We ran HSE06 on Pt replacing Ir in La2MnIr3 [R-3m] (1 in 12) and found that its electronic DOS in a window of about ±0.4 eV centered on the Fermi energy is 0.491 states/eV per atom, its spin polarization P close to the Fermi level is 4.21 %, its net spin magnetisation per cell is 16.31 Bohr magnetons and its maximum site-projected spin moment is 4.181 Bohr magnetons.
When a neutral C interstitial in VNi2Zn [P4/mmm] (32-atom cell) is calculated with MGGAC, the electronic DOS in a window of about ±0.4 eV centered on the Fermi energy is 0.648 states/eV per atom.
When Ti substituting for Sn in A15 Nb3Sn [Pm-3n] (1 in 8) is calculated with r²SCAN, the electronic DOS in a window of about ±0.4 eV centered on the Fermi energy is 1.034 states/eV per atom.
When a neutral Te-on-Se antisite (site 3 of 8) in Hf4ZrSe8Te2 [P3m1] (45-atom cell) is calculated with v2-sregTM, the electronic DOS in a window of about ±0.4 eV centered on the Fermi energy is 0.193 states/eV per atom.
When Bi replacing Sn (site 3 of 3) in Sn5Se7 [C2/m] (10% Bi) is calculated with PBEsol, the electronic DOS in a window of about ±0.4 eV centered on the Fermi energy is 0.336 states/eV per atom.
We ran BEEF-vdW on Cr replacing Mo (site 2 of 3) in TiMo3S2Se6 [P3m1] (1 in 12) and found that its electronic DOS in a window of about ±0.4 eV centered on the Fermi energy is 0.181 states/eV per atom.
We ran r²SCAN on V3CrMoAl [I4/mmm] and found that its electronic DOS in a window of about ±0.4 eV centered on the Fermi energy is 0.794 states/eV per atom and its mixing enthalpy with respect to P4/mmm V3Cr2Al and P4/mmm V3Mo2Al is 15.71 meV/atom.
We ran HSE06 on Pd7Au2 [P-31m] and found that its electronic DOS in a window of about ±0.4 eV centered on the Fermi energy is 1.028 states/eV per atom.